{"compound": "IrPTe", "space_group": "P21/c", "method": "r2SCAN shifted to the HSE06 gap", "refractive index at long wavelengths": 3.88, "electronic permittivity": 15.1, "refractive index at 589 nm": 4.96, "birefringence at long wavelengths": 0.173, "birefringence at 589 nm": 0.654, "onset of direct absorption at 1 per μm [eV]": 1.93}
{"compound": "rhombohedral Cs3NaU3Se8", "space_group": "No. 166", "method": "r2SCAN+rVV10 shifted to the HSE06 gap", "refractive index at long wavelengths": 2.30, "electronic permittivity": 5.31, "refractive index at 589 nm": 2.72, "birefringence at long wavelengths": 0.343, "birefringence at 589 nm": 0.817, "onset of direct absorption at 1 per μm [eV]": 2.34}
{"compound": "monoclinic BaGaSb3", "space_group": "No. 9", "method": "r2SCAN+rVV10 shifted to the HSE06 gap", "refractive index at long wavelengths": 4.05, "electronic permittivity": 16.4, "refractive index at 589 nm": 4.26, "birefringence at long wavelengths": 0.688, "birefringence at 589 nm": 1.028, "onset of direct absorption at 1 per μm [eV]": 1.28}
{"compound": "monoclinic TlF4", "space_group": "No. 12", "method": "r2SCAN+rVV10 shifted to the HSE06 gap", "refractive index at long wavelengths": 1.58, "electronic permittivity": 2.51, "refractive index at 589 nm": 1.61, "birefringence at long wavelengths": 0.139, "birefringence at 589 nm": 0.145, "Abbe number": 35}
{"compound": "K3BaCu7S6", "space_group": "C2/m", "method": "r2SCAN shifted to the HSE06 gap", "refractive index at long wavelengths": 2.50, "electronic permittivity": 6.26, "refractive index at 589 nm": 2.80, "birefringence at long wavelengths": 0.268, "birefringence at 589 nm": 0.424, "onset of direct absorption at 1 per μm [eV]": 1.16}
{"compound": "trigonal TlTaO3", "space_group": "No. 163", "method": "r2SCAN shifted to the HSE06 gap + spin-orbit coupling", "refractive index at long wavelengths": 2.20, "electronic permittivity": 4.85, "refractive index at 589 nm": 2.30, "birefringence at long wavelengths": 0.051, "birefringence at 589 nm": 0.058, "Abbe number": 17}
{"compound": "trigonal BiCr(PO4)2", "space_group": "No. 164", "method": "r2SCAN+U shifted to the HSE06 gap", "refractive index at long wavelengths": 1.89, "electronic permittivity": 3.58, "refractive index at 589 nm": 1.93, "birefringence at long wavelengths": 0.047, "birefringence at 589 nm": 0.047, "Abbe number": 36}
{"compound": "MgZnBr4", "space_group": "C2/m", "method": "r2SCAN+rVV10 shifted to the HSE06 gap", "refractive index at long wavelengths": 1.93, "electronic permittivity": 3.74, "refractive index at 589 nm": 1.98, "birefringence at long wavelengths": 0.039, "birefringence at 589 nm": 0.043, "Abbe number": 32}
{"compound": "NbVO4", "space_group": "P2/c", "method": "r2SCAN+U shifted to the HSE06 gap", "refractive index at long wavelengths": 2.32, "electronic permittivity": 5.36, "refractive index at 589 nm": 2.42, "birefringence at long wavelengths": 0.127, "birefringence at 589 nm": 0.164, "Abbe number": 15}
{"compound": "monoclinic K4V2O5Se2", "space_group": "No. 12", "method": "r2SCAN shifted to the HSE06 gap", "refractive index at long wavelengths": 1.98, "electronic permittivity": 3.93, "refractive index at 589 nm": 2.17, "birefringence at long wavelengths": 0.352, "birefringence at 589 nm": 0.612, "onset of direct absorption at 1 per μm [eV]": 2.44}
{"compound": "trigonal TlScVCl6", "space_group": "No. 163", "method": "r2SCAN+U+rVV10 shifted to the HSE06 gap", "refractive index at long wavelengths": 1.84, "electronic permittivity": 3.37, "refractive index at 589 nm": 1.88, "birefringence at long wavelengths": 0.004, "birefringence at 589 nm": 0.001, "Abbe number": 22}
{"compound": "orthorhombic Cu2MnGeSe4", "space_group": "No. 31", "method": "r2SCAN shifted to the HSE06 gap", "refractive index at long wavelengths": 2.92, "electronic permittivity": 8.54, "refractive index at 589 nm": 3.18, "birefringence at long wavelengths": 0.141, "birefringence at 589 nm": 0.458, "onset of direct absorption at 1 per μm [eV]": 1.39}